Simulation summary

BaPt2P2 (space group I4/mmm) was studied in r²SCAN+SOC, where its DOS within ~0.4 eV of E_F equals 0.384 states/eV per atom. Within vdW-DF2, TaNb3Se8 (space group R3m) (remark: doubtful: it includes the strain energy of another functional's geometry) is found to have an E_mix (ref. TaSe2 and NbSe2, both R3m) of -6.658 meV atom⁻¹. Si-site Ge in Pd2Si (space group P4/nmm) (1 in every 8 substituted) was studied in PET-OMAD-S (machine-learned potential), where its substitutional energy equals 0.51 eV. Ti4WRu3 (space group P4/mmm) was studied in DFT-PBEsol (remark: without LO-TO splitting), where its highest phonon wavenumber at q = 0 (without LO–TO splitting) equals 364 cm^-1. In experiments on SiC (P63mc), the longitudinal speed of sound is 12.03 km/s (ceramic, pressureless sintered Regular Hexoloy, residual porosity, density 3.152 g/cm3, ultrasonic). In experiments on SiC (hexagonal, P63mc), the Vickers hardness is 2500 kgf/mm² (load 50-1000 g). In experiments on SiC (phase not stated), the Poisson's ratio is 0.14 (ceramic) and the transverse speed of sound is 7750 m/s (ceramic, ultrasonic pulse-echo). SiC (space group P42/mnm) was studied in DFT-PBEsol, where its c33 equals 519.1 GPa, its c44 equals 147.4 GPa, its ν (Hill average) equals 0.218, its empirically estimated Vickers hardness equals 21.69 GPa, its polycrystalline longitudinal sound velocity equals 11.36 km/s and its transverse acoustic velocity v_T in polycrystalline form equals 6.825 km/s. Within rVV10+U, Sn-site Cu in Sr2SnO4 (space group Cmce) (1 in every 4 substituted) is found to have a net spin magnetization integrated over the cell of 1 μB and a largest local spin magnetic moment μ_spin of 0.504 μB. A neutral N antisite on the P site in InB4N4P (space group R3m) (calculated in a cell of 40 atoms) was studied in DFT (r2SCAN), where its average outward breathing displacement of the defect's nearest neighbours equals -0.202 Å and its largest displacement of a host atom equals 0.216 Å. A (100)-oriented surface of Mg2CdZn2Se5 (space group I-4m2) (6.2 Å thick film) was studied in hybrid DFT (HSE06), where its CBM depth below vacuum equals 3.45 eV. Within DFT (r2SCAN), Cs2KRbTe6 (space group Cm) is found to have a CBM effective mass of 0.48 m₀. A neutral missing Cd atom (next to 2 S and 2 Se) in Cd3Zn2S3Se2 (space group Imm2) (relative to the pure elements, supercell of 30 atoms) was studied in PET-OMAD-S (machine-learned potential), where its formation enthalpy equals 3.06 eV. ScCuSnSe2Te (space group Cmcm) was studied in PET-OMat-S (machine-learned potential), where its frequency of the lowest Γ-point optical mode (negative values denote imaginary frequencies) equals -30.97 cm^-1. Sb-site Sn (site 3 of 5) in In2Ga4AsSb5 (space group P3m1) (1 in every 15 substituted) was studied in PET-OMat-S (machine-learned potential), where its substitutional energy equals 0.57 eV. Within MACE-MPA-0 (machine-learned potential), Sb-site P in cubic GaSb (1 in every 16 substituted) is found to have a substitutional energy of -0.27 eV. Within DFT (r2SCAN), Mg-site Li (site 2 of 3) in Mg5Sb (space group Cmmm) (1 in every 30 substituted) is found to have a DOS within ~0.4 eV of E_F of 0.362 states/eV per atom. Hf6Re2WPt3 (space group Cmmm) was studied in DFT-PBEsol, where its E_f equals -0.67 eV atom⁻¹. Within r²SCAN+D3(BJ), a (0001)-oriented surface of HfPd3 (space group R-3m) (4.6 Å thick film) is found to have a surface energy σ of 2.13 J m-2. Within DFT-PBEsol, a neutral H interstitial in Co7P4 (space group P-6m2) (calculated in a cell of 33 atoms) is found to have a largest displacement of a host atom of 0.143 Å. Fr5AuBr4 (space group I4/mmm) was studied in DFT-PBEsol, where its compression modulus equals 12 GPa. Within r²SCAN+rVV10+SOC, Ir-site Y in CoSb2-type IrN2 (1 in every 12 substituted) is found to have a calculated highest occupied to lowest unoccupied eigenvalue gap of 0.105 eV. Ba2Mg2Au2SiGe3 (space group C2) was studied in PET-MAD-S 1.6 (machine-learned potential), where its volume equals 22.9 Å³/atom. Te-site Bi in NaGaTe2 (space group I-42d) (1 in every 16 substituted) was studied in DFT-PBEsol, where its net spin magnetization integrated over the cell equals 0.990 μB and its largest local spin magnetic moment μ_spin equals 0.339 μB. Within PET-MAD-S 1.6 (machine-learned potential), a neutral Sc-on-Ga antisite in Sc6Ga2O (space group Fm-3m) (36-atom cell, from the pure elements) is found to have a formation enthalpy of 2.26 eV. Within r²SCAN+rVV10, Pd substituting for Ni in CoPtNiAl3 (space group P4/mmm) (1 in 8) is found to have a DOS within ~0.4 eV of E_F of 0.413 states/eV per atom. Within hybrid DFT (HSE06), neutral interstitial Te in BaCuCrTe3 (space group P21/m) (calculated in a cell of 24 atoms) is found to have a calculated width of the largest electronic gap close to E_F of 0.573 eV, a calculated highest occupied to lowest unoccupied eigenvalue gap of 0.573 eV, a net spin magnetization integrated over the cell of 12 μB and a largest local spin magnetic moment μ_spin of 3.485 μB.